Computed values

## B2 MgAg (Pm-3m), r2SCAN structure
HSE06 results
product of bulk resistivity and electron mean free path, ρ₀λ, for constant mean free path: 9.18 ×10⁻¹⁶ Ω m²

## NbPSe (Immm), r2SCAN structure, axes a < b < c
r2SCAN results
resistivity–mean free path product for transport along a, constant-λ approximation: 21.0 ×10⁻¹⁶ Ω m²
ρλ along the b axis at constant λ: 19.5 ×10⁻¹⁶ Ω m²
ρλ along the c axis at constant λ: 39.6 ×10⁻¹⁶ Ω m²
ρ·λ (constant-MFP model, with ρ taken as 3/Tr σ): 24.1 ×10⁻¹⁶ Ω m²

## SrNi2As2 (I4/mmm), r2SCAN structure
HSE06 results
resistivity–mean free path product for transport along a, constant-λ approximation: 10.3 ×10⁻¹⁶ Ω m²
ρλ along the c axis at constant λ: 21.1 ×10⁻¹⁶ Ω m²
ρ·λ (constant-MFP model, with ρ taken as 3/Tr σ): 12.4 ×10⁻¹⁶ Ω m²

## BaTaSe3 (P63/mmc), r2SCAN structure
HSE06 results
remark: without dispersion, so weakly bound layers or chains may lie too far apart
resistivity–mean free path product for transport along a, constant-λ approximation: 114 ×10⁻¹⁶ Ω m²
ρλ along the c axis at constant λ: 28.3 ×10⁻¹⁶ Ω m²
ρ·λ (constant-MFP model, with ρ taken as 3/Tr σ): 56.7 ×10⁻¹⁶ Ω m²

## tetragonal As2CsRh2 (I4/mmm), r2SCAN structure
r2SCAN results
resistivity–mean free path product for transport along a, constant-λ approximation: 19.4 ×10⁻¹⁶ Ω m²
ρλ along the c axis at constant λ: 160 ×10⁻¹⁶ Ω m²
ρ·λ (constant-MFP model, with ρ taken as 3/Tr σ): 27.4 ×10⁻¹⁶ Ω m²

## fcc Ir (Fm-3m), r2SCAN structure
PBEsol results
product of bulk resistivity and electron mean free path, ρ₀λ, for constant mean free path: 3.70 ×10⁻¹⁶ Ω m²

## orthorhombic CoPZr (Pnma), r2SCAN structure, axes b < a < c
r2SCAN results
resistivity–mean free path product for transport along a, constant-λ approximation: 180 ×10⁻¹⁶ Ω m²
ρλ along the b axis at constant λ: 91.5 ×10⁻¹⁶ Ω m²
ρλ along the c axis at constant λ: 126 ×10⁻¹⁶ Ω m²
ρ·λ (constant-MFP model, with ρ taken as 3/Tr σ): 123 ×10⁻¹⁶ Ω m²

## hexagonal Ag3Al2La (P6/mmm), r2SCAN structure
LAK results
resistivity–mean free path product for transport along a, constant-λ approximation: 16.7 ×10⁻¹⁶ Ω m²
ρλ along the c axis at constant λ: 11.7 ×10⁻¹⁶ Ω m²
ρ·λ (constant-MFP model, with ρ taken as 3/Tr σ): 14.6 ×10⁻¹⁶ Ω m²

## hexagonal Al5W (P6322)
r²SCAN + spin-orbit coupling results
remark: not checked against measurements
resistivity–mean free path product for transport along a, constant-λ approximation: 22.6 ×10⁻¹⁶ Ω m²
ρλ along the c axis at constant λ: 30.6 ×10⁻¹⁶ Ω m²
(ρ₀λ)_avg, average over transport directions, constant mean free path: 24.7 ×10⁻¹⁶ Ω m²

## tetragonal AsHgPd5 (P4/mmm), r2SCAN structure
r2SCAN results
resistivity–mean free path product for transport along a, constant-λ approximation: 14.3 ×10⁻¹⁶ Ω m²
ρλ along the c axis at constant λ: 12.6 ×10⁻¹⁶ Ω m²
ρ·λ (constant-MFP model, with ρ taken as 3/Tr σ): 13.7 ×10⁻¹⁶ Ω m²

## hexagonal In3Rh2Ti3 (P-62m), r2SCAN structure
HSE06 results
resistivity–mean free path product for transport along a, constant-λ approximation: 61.3 ×10⁻¹⁶ Ω m²
ρλ along the c axis at constant λ: 20.1 ×10⁻¹⁶ Ω m²
ρ·λ (constant-MFP model, with ρ taken as 3/Tr σ): 36.4 ×10⁻¹⁶ Ω m²

## hexagonal AlLuPd (P-62m)
HSE06 results
remark: not checked against measurements; the lattice has imaginary phonons at 295 K in one or more functionals
resistivity–mean free path product for transport along a, constant-λ approximation: 17.5 ×10⁻¹⁶ Ω m²
ρλ along the c axis at constant λ: 7.75 ×10⁻¹⁶ Ω m²
(ρ₀λ)_avg, average over transport directions, constant mean free path: 12.3 ×10⁻¹⁶ Ω m²

## tetragonal InNi2Y2 (P4/mbm), r2SCAN structure
HSE06 results
resistivity–mean free path product for transport along a, constant-λ approximation: 23.0 ×10⁻¹⁶ Ω m²
ρλ along the c axis at constant λ: 14.0 ×10⁻¹⁶ Ω m²
ρ·λ (constant-MFP model, with ρ taken as 3/Tr σ): 18.9 ×10⁻¹⁶ Ω m²

## RhSn2 (Cmce), r2SCAN structure, axes b < c < a
r²SCAN + spin-orbit coupling results
resistivity–mean free path product for transport along a, constant-λ approximation: 74.9 ×10⁻¹⁶ Ω m²
ρλ along the b axis at constant λ: 16.9 ×10⁻¹⁶ Ω m²
ρλ along the c axis at constant λ: 16.8 ×10⁻¹⁶ Ω m²
ρ·λ (constant-MFP model, with ρ taken as 3/Tr σ): 22.7 ×10⁻¹⁶ Ω m²

## NiAs-type nickel bismuthide, r2SCAN structure
LAK results
resistivity–mean free path product for transport along a, constant-λ approximation: 8.77 ×10⁻¹⁶ Ω m²
ρλ along the c axis at constant λ: 10.3 ×10⁻¹⁶ Ω m²
ρ·λ (constant-MFP model, with ρ taken as 3/Tr σ): 9.23 ×10⁻¹⁶ Ω m²

## Ni3Sn-type MoRh3
r2SCAN results
remark: not checked against measurements
resistivity–mean free path product for transport along a, constant-λ approximation: 9.78 ×10⁻¹⁶ Ω m²
ρλ along the c axis at constant λ: 7.71 ×10⁻¹⁶ Ω m²
(ρ₀λ)_avg, average over transport directions, constant mean free path: 8.98 ×10⁻¹⁶ Ω m²